crystal; symmetry; theory; enthalpy of formation [eV per atom]
PbCa2Cl6; P-31m; DFT-LDA; -2.16